Computed values

With MVS, we obtain for arsenic monoselenide (P63/mmc, #194) (at 4.5 gigapascals) a computed Eg of 0.00 eV. Measurements on AsSe (amorphous) at ambient pressure find an optical gap of 1.55 eV (298 K, glass; edge at 15% transmission, 0.178 cm thick (absorption about 8 cm-1), optical transmission).

Calculations on Zr3TeS5 (P31m) with rev-vdW-DF2 yield a computed Eg of 0.49 eV.